| Compound | Symmetry | Theory | Mean net atomic charge of Ba from Bader analysis [e] | Mean net atomic charge of Mg from Bader analysis [e] | Mean net atomic charge of Fe from Bader analysis [e] | Mean net atomic charge of B from Bader analysis [e] | Mean net atomic charge of P from Bader analysis [e] | Mean net atomic charge of O from Bader analysis [e] |
|---|---|---|---|---|---|---|---|---|
| Ba<sub>2</sub>MgFe<sub>2</sub>B<sub>2</sub>P<sub>4</sub>O<sub>18</sub> | P-1, #2 | r2SCAN+U | 1.69 | 1.77 | 1.54 | 2.45 | 3.88 | -1.59 |